Simulation summary

Formula	System	Functional	Remark	Activation energy from the adsorbed state [eV]
amorphous SiO2 with 4.1 OH/nm²	reaction O-H* + MoOCl4 → O-MoOCl3* + HCl at a full inhibitor layer of bis(dimethylamino)dimethylsilane (bound by SiMe2(NMe2)2 + H* → SiC4H12N* + C2H7N; 2.1 per nm²), 1.45 nm² cell	HSE06-D3(BJ)//r2SCAN+rVV10	not checked against measurements; its electronic state is in doubt; one patch of a glass that a learned potential made; the adsorbed precursor is ionized, so this holds only at about one per cell; the slab has a lower form	1.48